When an unsupported 6-cation-layer (100) slab cleaved from ferroelectric o-HfO$_{2}$ (Pca21) (polar axis c, 1×2 cell, bare, doped with 1 Si for Hf per 51 Å² cell, dopants in the outermost cation layer) is calculated with r2SCAN+rVV10 (remark: this method missed its lab check; the doped film is only metastable; includes the doped film's leaving its phase with the dopants in the middle), the segregation energy E$_{seg}$ with respect to the middle of the film (negative values favor segregation) is -0.330 eV per Si.